Crystal  Method  Remark  log10 of the forward rate coefficient in s⁻¹ at 200 °C  log10 of the forward rate coefficient in s⁻¹ at 300 °C  log10 of the forward rate coefficient in s⁻¹ at 400 °C  Common logarithm of the rate constant of the back reaction in s⁻¹ per site, at 300 °C and unit coverages
the reaction BCl2* → BCl* + Cl* on Rh(211)  harmonic transition-state theory on optB88-vdW//rev-vdW-DF2  the same calculation in rev-vdW-DF2 missed its lab check on barriers  12.6  12.6  12.6  1.9